DFT results

Crystal, Symmetry, Case, Functional, Remark, Result
CsTlInNbTe4, I222, -, PBEsol, doubtful, mean electronic relative permittivity 9.647; long-wavelength refractive index (mean over directions) 3.106
ZrSnO4, I4_1/a, -, PBEsol, -, mean electronic relative permittivity 5.339; long-wavelength refractive index (mean over directions) 2.311; birefringence (extraordinary less ordinary index) -0.099
CaZn7O8, P3m1, +1.5% biaxial strain in the (10-10) plane, PBEsol, doubtful, mean electronic relative permittivity 4.874; long-wavelength refractive index (mean over directions) 2.208
KZn2BO3Br2, R32, -, PBEsol+U, -, mean electronic relative permittivity 2.653; long-wavelength refractive index (mean over directions) 1.629; birefringence (extraordinary less ordinary index) 0.036